Calculated properties

Compound  Symmetry  System  Theory  Lowest ω$_{opt}$(Γ) (< 0 if imaginary) [cm⁻¹]
La2GaAlSe6  P4/mmm  -  MACE-MPA-0 (machine-learned potential)  -89.09
orthorhombic ordered Mg$_{0.8}$Cd$_{0.2}$O  Immm, No. 71  under 4 GPa pressure  PBEsol  107.7